First-principles data

Task: estimate the r²SCAN result for C at the asymmetric 35.4° grain boundary (1 -4 1)/(-11 -4 5) (Σ27) in fcc Cu (lowest-energy structure located, 4.92 solutes per nm²) (remark: a lower structure may exist).
Answer: minimum C-Cu distance 1.94 Å, average Bader charge of the C solute atoms -0.66 e and mean atomic volume of the C solutes from Voronoi tessellation 7.6 Å^3